Simulation summary

At the HSE06 with spin-orbit coupling level, Li2CuN (P-3m1) shows a HSE06+SOC band gap of 0.39 eV, a valence-band-edge spin splitting calculated with HSE06 of 0.000 meV, a HSE06 valence-band-edge Rashba constant of 0.00 eV Å, a spin splitting at the bottom of the conduction band with the HSE06 hybrid functional of 0.000 meV, an αR (CBM, HSE06) of 0.00 eV Å and a valley splitting energy at the top of the valence band with the HSE06 hybrid functional of 0.000 meV.
At the HSE06 with spin-orbit coupling level, monoclinic Ag2PdBr6 (C2/m) shows a HSE06+SOC band gap of 0.51 eV, a valence-band-edge spin splitting calculated with HSE06 of 0.000 meV, a HSE06 valence-band-edge Rashba constant of 0.00 eV Å, a spin splitting at the bottom of the conduction band with the HSE06 hybrid functional of 0.000 meV, an αR (CBM, HSE06) of 0.00 eV Å and a valley splitting energy at the top of the valence band with the HSE06 hybrid functional of 0.000 meV.
At the HSE06 with spin-orbit coupling level, rhombohedral CsPbI3 (R-3) shows a HSE06+SOC band gap of 2.92 eV, a valence-band-edge spin splitting calculated with HSE06 of 0.000 meV, a HSE06 valence-band-edge Rashba constant of 0.00 eV Å, a spin splitting at the bottom of the conduction band with the HSE06 hybrid functional of 0.000 meV, an αR (CBM, HSE06) of 0.00 eV Å and a valley splitting energy at the top of the valence band with the HSE06 hybrid functional of 0.000 meV.
At the HSE06 with spin-orbit coupling level, hexagonal YI3 (P6_3/mmc) shows a HSE06+SOC band gap of 2.32 eV, a valence-band-edge spin splitting calculated with HSE06 of 0.000 meV, a HSE06 valence-band-edge Rashba constant of 0.00 eV Å, a spin splitting at the bottom of the conduction band with the HSE06 hybrid functional of 0.000 meV, an αR (CBM, HSE06) of 0.00 eV Å and a valley splitting energy at the top of the valence band with the HSE06 hybrid functional of 0.000 meV.
At the HSE06 with spin-orbit coupling level, triclinic PbAu2Br4 (P-1) shows a HSE06+SOC band gap of 1.42 eV, a valence-band-edge spin splitting calculated with HSE06 of 0.000 meV, a HSE06 valence-band-edge Rashba constant of 0.00 eV Å, a spin splitting at the bottom of the conduction band with the HSE06 hybrid functional of 0.000 meV, an αR (CBM, HSE06) of 0.00 eV Å and a valley splitting energy at the top of the valence band with the HSE06 hybrid functional of 0.000 meV.
According to HSE06 with spin-orbit coupling, monoclinic Cs3Sb7 (Cm) has a HSE06+SOC band gap of 1.69 eV, a valence-band-edge spin splitting calculated with HSE06 of 4 meV, a HSE06 valence-band-edge Rashba constant of 0.10 eV Å, a fraction of the valence-band-edge spin texture along a single axis (HSE06) of 55 %, an overall single-axis fraction of the VBM spin texture (HSE06) of 55 % and a spin splitting at the bottom of the conduction band with the HSE06 hybrid functional of 7 meV.
At the HSE06 with spin-orbit coupling level, KIF4 (I4/mcm) shows a HSE06+SOC band gap of 4.53 eV, a valence-band-edge spin splitting calculated with HSE06 of 0.000 meV, a HSE06 valence-band-edge Rashba constant of 0.00 eV Å, a spin splitting at the bottom of the conduction band with the HSE06 hybrid functional of 0.000 meV, an αR (CBM, HSE06) of 0.00 eV Å and a valley splitting energy at the top of the valence band with the HSE06 hybrid functional of 0.000 meV.